Computed values

LDA run on InGaS3 (space group P21/m) finished: formation energy from the elements = -0.72 eV per atom
PBEsol run on Co4 Sc1 Zn1 (space group F-43m) finished: density of states within about 0.2 eV of the Fermi energy = 1.278 states/eV per atom, spin polarization near E_F = -64.03 %, polycrystalline shear modulus in the Voigt-Reuss-Hill approximation = 57.68 GPa, Hill Young's modulus E_H = 154.7 GPa, elastic constant C11 = 216.8 GPa, elastic constant C12 = 134.1 GPa